compound	symmetry	method	vL (polycrystal) [km s⁻¹]	transverse sound velocity vt of the polycrystalline aggregate [km s⁻¹]	Debye characteristic temperature from elastic data [K]
cubic perovskite CsCdBr3	Pm-3m	SevenNet-0 (machine-learned potential)	2.957	1.512	153.6